First-principles data

Q: What does r2SCAN give for an O atom (bonded to 1 In and 3 Zn; 3.36 Å from the defect) at an O vacancy (charge +2; the missing O was bonded to 2 In and 2 Zn; nearest metals Zn at 2.2 Å, In at 2.4 Å, In at 2.4 Å, Ga at 3.0 Å and Zn at 3.5 Å) in a-InGaZnO4 (remark: such values missed their lab check; a learned potential made the glass; includes a lasting rearrangement of the glass)?
A: The quadrupole coupling C_Q of ¹⁷O is 4.24 MHz and the field-gradient asymmetry η is 0.28.